Simulation summary

Crystal; Case; Functional; Remark; Result
amorphous Ga-Zn-O with Ga:Zn = 5:1; Ga atom (bonded to 4 O at 1.83 to 1.87 Å) (the 3rd highest in coupling of 3 such), defect-free, quenched sample 7; r²SCAN; "such values missed their lab check; a learned potential made the glass"; "⁷¹Ga NMR quadrupolar coupling parameter C_Q -11.1 MHz; η_Q 0.53"
a-InGaZnO4; "Ga atom (neighbours O at 1.80, 1.82, 1.86 and 1.89 Å; nearest metal Zn at 2.90 Å; 3.65 Å from the defect) at interstitial H (charge +1; as a hydroxyl; nearest metals Ga at 2.6 Å, In at 2.7 Å, In at 2.7 Å, Ga at 3.0 Å and Zn at 3.4 Å)"; r²SCAN; "such values missed their lab check; a learned potential made the glass; includes a lasting rearrangement of the glass"; "⁷¹Ga NMR quadrupolar coupling parameter C_Q 13.6 MHz; η_Q 0.84"
amorphous In-Ga oxide (In:Ga = 1:5); "Ga atom (bonded to 5 O; 3.41 Å from the defect) at interstitial H (charge -1; as a hydroxyl; nearest metals Ga at 2.4 Å, Ga at 2.7 Å, In at 2.7 Å, Ga at 2.8 Å and In at 3.2 Å)"; LAK on r2SCAN geometries; "such values missed their lab check; a learned potential made the glass; it may ionize in a larger cell; metals trap two of the electrons, and in HSE06 such forms are almost never as stable as charge +1"; ⁷¹Ga NMR quadrupolar coupling parameter C_Q 22.9 MHz
a-Ga2O3; Ga atom (bonded to 5 O at 1.87 to 2.09 Å) (the higher in coupling of 2 such), defect-free, quenched sample 6; r²SCAN; "such values missed their lab check; a learned potential made the glass"; "⁷¹Ga NMR quadrupolar coupling parameter C_Q 22.3 MHz; η_Q 0.82"
amorphous Ga-Zn-O with Ga:Zn = 1:2; "Ga atom (bonded to 4 O; 3.58 Å from the defect) at interstitial H (charge -1; as a hydroxyl; nearest metals Ga at 2.5 Å, Zn at 2.6 Å, Zn at 2.7 Å, Zn at 2.8 Å and Ga at 2.8 Å)"; HSE06 on r2SCAN geometries; "such values missed their lab check; a learned potential made the glass; metals trap two of the electrons, and in HSE06 such forms are almost never as stable as charge +1"; ⁷¹Ga NMR quadrupolar coupling parameter C_Q 13.5 MHz
amorphous In-Ga-O with In:Ga = 1:2; "Ga atom (bonded to 6 O; to 5 O without the defect; 3.86 Å from the defect) at interstitial H (charge -1; as H on metal; nearest metals Ga at 1.5 Å, Ga at 1.9 Å, Ga at 2.8 Å, In at 3.0 Å and Ga at 3.1 Å)"; r²SCAN; "such values missed their lab check; a learned potential made the glass; usually not the lowest form at this charge"; "⁷¹Ga NMR quadrupolar coupling parameter C_Q 7.9 MHz; η_Q 0.54"
amorphous In-Ga oxide (In:Ga = 1:1); Ga atom (bonded to 5 O at 1.86 to 2.05 Å), defect-free, quenched sample 5; HSE06 on r2SCAN geometries; "such values missed their lab check; a learned potential made the glass"; ⁷¹Ga NMR quadrupolar coupling parameter C_Q -14.8 MHz
amorphous In-Ga-O with In:Ga = 2:1; "Ga atom (bonded to 4 O; 3.46 Å from the defect) at an O vacancy (charge +2; the missing O was bonded to 1 In and 2 Ga; nearest metals Ga at 2.6 Å, In at 2.7 Å, In at 2.9 Å, Ga at 2.9 Å and Ga at 3.5 Å)"; HSE06 on r2SCAN geometries; "such values missed their lab check; a learned potential made the glass; includes a lasting rearrangement of the glass; the sign means little, as η is near 1"; ⁷¹Ga NMR quadrupolar coupling parameter C_Q -17.3 MHz